PBEsol on HSE06 geometries gives a Tc substitutional on Hf in monoclinic HfO2 (charge 0, spin 3/2, about C1 symmetry, nucleus: O with 1 Tc at 1.97 Å and 2 Hf at 2.08 to 2.09 Å, 1.97 Å from the atom with the most spin) an isotropic ¹⁷O hyperfine coupling a of -0.69 MHz, an axial ¹⁷O hyperfine coupling b (A∥ = a + 2b) of 2.78 MHz, a quadrupole coupling eQVzz/h of ¹⁷O of -2.81 MHz and a net spin on the atom (in its Voronoi cell) of 0.091 electrons.
RPBE//rev-vdW-DF2 predicts that the reaction Si3H8* + Cl* → SiH3SiH2SiH2* + HCl* on Si-terminated CoSi2(111) precovered with 9.0 Cl per nm² (1.12 nm² cell) (remark: not checked against measurements; the surface itself rearranges; the layer rearranges into a higher form than its reference, and a lower one may exist; may include a further rebuilding of the surface) has a reaction energy (each species adsorbed separately) of 1.33 eV.
LAK on r2SCAN geometries predicts that a Zn atom (bonded to 4 O; to 3 O without the defect; 3.93 Å from the defect) at an O vacancy holding one H (charge +1; as H on metal; the missing O was bonded to 2 Ga and 1 Zn; nearest metals Ga at 1.7 Å, Zn at 3.0 Å, Ga at 3.0 Å, Ga at 3.2 Å and Ga at 3.5 Å) in a-GaZnO (Ga:Zn = 2:1) (remark: such values missed their lab check; a learned potential made the glass; includes a lasting rearrangement of the glass) has a quadrupole coupling C_Q of ⁶⁷Zn of 41.8 MHz.
HISS predicts that a Ge dangling bond (Ge_3≡Ge•) with added Cl near the GeO2/Ge(001) interface (1.5 Å into the Ge from interface 2) (remark: one site in one model; the site was built around H, so may be tight; a lower structure may be missing; not checked against measurements) has a passivation reaction energy (negative if exothermic) exchanging atoms with Cl2 molecules (Fermi level at mid-gap of Ge) of -1.30 eV and a passivation reaction energy (negative if exothermic) from HCl, releasing 1/2 H2 (Fermi level at mid-gap of Ge) of -0.28 eV.
ωB97M-V/SMD//B3LYP-D4 gives the SiF3-OSi(OH)3 cluster model of SiO2 at the fourth transition state of its aqueous Si-O bond cleavage by HF2⁻ (2 further explicit waters, etchant at 1 mol/L, associative path; at this point: Si-O breaks) a Si-O Wiberg bond order (bond to the leaving group) of 0.04, an intrinsic atomic orbital charge on the central Si of 2.09 e and an intrinsic atomic orbital charge on the leaving O of -0.92 e.
LAK on r2SCAN geometries gives a Ga atom (bonded to 5 O at 1.86 to 2.13 Å) in a-GaZnO (Ga:Zn = 1:2) (defect-free, quenched sample 4) (remark: such values missed their lab check; a learned potential made the glass) a quadrupole coupling C_Q of ⁷¹Ga of -10.5 MHz.
HSE06 on r2SCAN geometries predicts that an O atom (bonded to 3 In and 1 Ga; 2.67 Å from the defect) at an O vacancy holding one H (charge -1; as H on metal; the missing O was bonded to 4 In; nearest metals In at 2.2 Å, In at 2.3 Å, In at 2.5 Å, In at 2.6 Å and Ga at 3.5 Å) in amorphous InGaZnO_x (In/Ga/Zn molar ratio 3/1/1) (remark: such values missed their lab check; a learned potential made the glass; it may ionize in a larger cell; metals trap two of the electrons, and in HSE06 such forms are almost never as stable as charge +1; the sign means little, as η is near 1) has a quadrupole coupling C_Q of ¹⁷O of -3.55 MHz.
HSE06 predicts that interstitial Rh in wurtzite GaN [P63mc] (charge +1, spin 1, about C3v symmetry, nucleus: Ga with 4 N at 1.84 to 2.13 Å and 1 Rh at 2.30 Å, 2.3 Å from the atom with the most spin, mean of 3 alike) (remark: the isotropic part lacks core polarization) has a principal ⁶⁹Ga hyperfine value (smallest in size) of -35.4 MHz, a principal ⁶⁹Ga hyperfine value (middle in size) of -39.5 MHz and a principal ⁶⁹Ga hyperfine value (largest in size) of -39.7 MHz.
DD-RSH-CAM gives Ta_Ga in luzonite Ga0.75Al0.25As (an ordered alloy) (remark: spin-orbit coupling matters here, and is left out; less sure for a partly filled d or f shell; a charge may not be stable) a transition level above valence band (+2/+1) of 0.22 eV and a transition level below conduction band (+2/+1) of 1.67 eV.
LC-ωPBE-D3(BJ)/SMD//B3LYP-D4 gives the aqueous cleavage of the Ga-O bond of Ga(OH)2(H2O)-OZn(OH)(H2O)2 (a cluster model of an oxide of In, Ga, Zn or Sn, such as IGZO or ITO) by OH⁻ (3 further explicit waters, etchant at 1 mol/L, hydrolysis) (remark: this method missed its lab check; the metal has fewer neighbors than in many solids, so may react far more easily than its film; the metal may hold too few waters; ωB97M-V's barriers on metals are below measured ones; forms with a further bridge, which can be much lower, were left out) a Gibbs energy barrier at 25 °C (largest rise from the reactants or any minimum reached first) of 28.5 kJ/mol and a log10 of the Eyring rate per bond in s⁻¹ (25 °C, 1 mol/L of etchant) of 7.8.
rev-vdW-DF2 predicts that MoOCl4 adsorbed on Mo(321) already carrying 7.2 Cl adatoms per square nanometre (1.11 nm² cell) (remark: an adsorbed state may be short-lived; it may split as it lands) has a shortest bond from adsorbate Mo to surface Mo of 2.55 Å, a shortest bond from adsorbate Cl to surface Mo of 2.44 Å, a shortest bond from adsorbate O to surface Mo of 2.00 Å, a longest Mo-Cl bond length within the adsorbate of 2.55 Å and a Mo-O bond length within the adsorbate of 1.97 Å.
RPBE on rescaled r2SCAN geometries gives He bound to the Al vacancy in AlTi [No. 123] (He next to 5 Ti and 7 Al, one Ti atom moved from its own site to a site of Al, including the vacancy's formation, He taken from He gas, removed Al referred to the pure element) (remark: not checked against measurements; run without spin, though r2SCAN would give the crystal moments) a solution energy (without zero-point energy) of 4.04 eV and a solution energy (with zero-point energy from r2SCAN) of 4.10 eV.
B3LYP-D4/C-PCM gives the intermediate in the aqueous cleavage of the Si-O bond of Si(OH)3-OGe(OH)3 (a cluster model of SiGe's oxide) by water (helped by NH3) (3 further explicit waters, etchant at 1 mol/L, associative path; at this point: adduct) a Si-O distance (bond to the leaving group) of 1.798 Å.
r2SCAN+rVV10 gives a free-standing α-Al2O3(01-12) slab (corundum, R-3c) with 8 cation layers (indexed on a 4.8 × 4.8 × 13.0 Å cell, with 1 × (O replaced by 2 Cl) on each face per 24 Å² cell) (remark: not checked against measurements) a mean bond length in cation layer 1 (counted from the surface, mean of both faces) of 1.994 Å, a mean bond length in cation layer 2 (counted from the surface, mean of both faces) of 1.844 Å, a mean bond length in cation layer 3 (counted from the surface, mean of both faces) of 1.895 Å and a mean bond length in cation layer 4 (counted from the surface, mean of both faces) of 1.900 Å.
r2SCAN+rVV10 predicts that initially bare ZrN(100), after replacing 7.2 N per nm² by O (0.84 nm² cell) has a mean Bader charge before the modification (surface Zr bonded to 1 O of the added atoms) of 1.91 e, a mean Bader charge after the modification (surface Zr bonded to 1 O of the added atoms) of 1.72 e, a mean length of the intact back bonds to N before the modification (surface Zr bonded to 1 O of the added atoms) of 2.288 Å and a mean length of the intact back bonds to N after the modification (surface Zr bonded to 1 O of the added atoms) of 2.281 Å.
rev-vdW-DF2 gives Ni(NO)* → Ni* + NO* on the Al-terminated (10-11) surface of Ni2Al3 (remark: this method missed its lab check; a ligand is bound by another atom than usual) an activation barrier from the adsorbed reactant of 0.25 eV.
HSE06 ΔSCF on r2SCAN geometries predicts that S_O in β-Ga2O3 [No. 12] (charge +4, on the O site with 3 Ga at 1.84 to 1.94 Å, atom: Ga with 4 O at 1.86 to 2.06 Å and 1 S at 2.39 Å, 2.3 Å from the defect) (remark: such values missed their lab check, which had only other elements; metastable, as the same atoms form a lower defect) has a core-level Ga 2p binding-energy shift (relative to the same site in the perfect crystal) of 2.12 eV and a core-level Ga 2p binding-energy shift (relative to the mean over Ga's sites in the perfect crystal) of 2.08 eV.
r2SCAN+rVV10 gives a shorted capacitor of wurtzite Al0.67Sc0.33N (0001) on Mo(110) and under Ru(0001) (8 cation planes thick, ordered alloy with zigzag chains of the rarer cation, bcc Mo and hcp Ru strained to fit the film, abrupt single-domain model, polarized away from the top interface, planes counted from the interface that the polarization points away from) (remark: not checked against measurements) a mean cation Bader charge in cation plane 7 of 2.22 e and a mean cation Bader charge in cation plane 8 of 2.05 e.
rev-vdW-DF2 gives HNEt2 adsorbed on Ir(111), with a quarter layer of O in fcc hollows (2×2) (coverage 0.98 per nm², intact) (remark: not checked against measurements) an adsorption energy (negative if bound) of -1.56 eV.
HSE06 on r2SCAN+rVV10 geometries gives BaTiO3 (perovskite, 8 f.u. cell, 1 Sr in place of Ba, 1 Zr in place of Ti) (one quasi-random cell, stress-free) (remark: not checked against measurements) an energy relative to 0.875 perovskite BaTiO3 + 0.125 perovskite SrZrO3 of -13.0 meV per formula unit.
HISS gives the (S_O + Li_i) complex in alpha-quartz SiO2 (net spin 0 μB at charge +1 and 1 μB at charge 0) (remark: one charge is never the lowest (negative U); the pair isn't bound at some charges; such values missed their lab check) a vertical photoionization energy (electron release from charge 0) of 6.32 eV and a vertical emission energy if radiative (hole capture at charge 0) of 2.65 eV.
RPBE//rev-vdW-DF2 gives HCOOH* → COOH* + H* on Ru(0001) with 2.9 trimethylenemethane units per nm² preadsorbed (1.02 nm² cell, tmm: trimethylenemethane) (remark: the barrier may be far too high, as the top wasn't joined to the reactant; no saddle, as the path falls straight to the products) an energy of the proposed path's top above the separately adsorbed products of 0.95 eV.
rev-vdW-DF2 predicts that C out-diffusion at the Si/Ti-terminated TiSi(210) surface (axes b < c < a, 1.0 C atoms/nm², from its most stable site 2.15 to 4.3 Å deep to that up to 2.15 Å deep) (remark: not checked against measurements) has an overall barrier (without zero-point energy) of 1.44 eV, a zero-point correction to the barrier of -0.02 eV and a rate prefactor (300 °C) of 7.4e+12 s⁻¹.
rev-vdW-DF2 predicts that H substituting for one Si atom in the outermost atomic layer of Si-terminated IrSi(011) (axes b < a < c, H sits at the side of the vacancy, whose formation is included) (remark: this method missed its lab check on pure metals; reference state: a whole plane shifted sideways, so it may depend on the slab's size) has a segregation energy (from the like site 4.5 Å deep, negative if this site is favored) of -1.06 eV.
rev-vdW-DF2 predicts that the reaction AlI3* → AlI2* + I* on Al/Sc-terminated Al3Sc(111) precovered with 2.5 acac per nm² (2.03 nm² cell, acac: acetylacetonate) (remark: this method missed its lab check on clean surfaces' barriers; the layer rearranges into a higher form than its reference, and a lower one may exist; any barrier to entering the layer is left out) has an energy of the transition state relative to the gas-phase reactant of -1.54 eV.
r2SCAN+rVV10 on rev-vdW-DF2 geometries predicts that an ordered monolayer of the phosphonic acid C12H27O3P (R-PO(OH)2 → RPO3H* + H*, R = dodecyl, H* on a surface anion) on bare RuO2(110) (2.55 molecules per nm², 1 per cell) (remark: not checked against measurements; r2SCAN+rVV10's magnetism here may be an artefact) has a work function of the uncoated surface of 5.60 eV.
r2SCAN predicts that a Zn atom (bonded to 5 O; 3.96 Å from the defect) at an O vacancy holding two H (charge +2; as one H on metal and a hydroxyl; the missing O was bonded to 3 In; nearest metals In at 2.0 Å, In at 2.1 Å, In at 2.3 Å, Zn at 3.4 Å and In at 3.6 Å) in amorphous In-Zn oxide (In:Zn = 5:1) (remark: not checked against measurements; a learned potential made the glass; without the cell's charged background, about 0.2 eV higher per unit of positive charge; with the core hole its sign may differ) has an initial-state Zn 1s binding-energy shift (relative to its element's mean in the defect-free film) of -0.07 eV and an initial-state Zn 1s binding-energy shift (relative to the same atom without the defect) of 0.17 eV.
LC-ωPBE-D3(BJ)/SMD//B3LYP-D4 predicts that aqueous-phase Si–H scission by HF2⁻ in the SiH(SiH3)F-H cluster model of Si (3 further explicit waters, etchant at 1 mol/L, associative path) (remark: this method missed its lab check) has a Gibbs energy barrier at 25 °C (largest rise from the reactants or any minimum reached first) of 57.5 kJ/mol and a log10 of the Eyring rate per bond in s⁻¹ (25 °C, 1 mol/L of etchant) of 2.7.
r2SCAN+rVV10 predicts that a gain peak (mostly the scissor of CH2 bonded to C and Si) in the infrared difference spectrum (after less before, reacting groups only, field normal to the surface, 20 cm-1 line width) of the step Si-H* + Si(nPr)Cl3 → Si-Si(nPr)Cl2* + HCl on 2×1-reconstructed (100) face of silicon with one hydrogen atom chemisorbed on every dimer atom (1.2 nm² cell) (remark: not checked against measurements; the product may have lower forms) has an infrared intensity gained (per cell, as that of one line of the same height) of 1.1 km/mol.
r2SCAN predicts that nickel interstitial in amorphous SnO2 (charge +3, mean over cells' lowest sites) (remark: this method missed its lab check; a learned potential made the glass) has a distance from Ni to its nearest atom of 1.83 Å.
r2SCAN-D4//ωB97X-D3(BJ) gives the reactant complex of the gas-phase oxidative addition Mo(CH2CHCH2)Cp(CO) + CH4 → MoH(CH2CHCH2)(CH3)Cp(CO) (singlet) (remark: not checked against measurements) an enthalpy at 298 K relative to the separated reactants of -28.2 kJ/mol.
HSE06-D3(BJ)//r2SCAN+rVV10 predicts that the reaction Ti(OiPr)4 → Ti(OiPr)3* + OiPr* (dissociative adsorption) on bare Ge(100)-p(2×2), buckled-dimer reconstruction (1.28 nm² cell) (remark: r2SCAN+rVV10 missed its lab check on barriers; a lower path may exist; crowded by its periodic images) has an activation barrier (from the adsorbed state) of 0.19 eV, a transition-state energy (relative to the separated reactants) of -1.83 eV, a reverse barrier of 0.19 eV and an overall barrier (largest rise from any state to a later one) of 0.19 eV.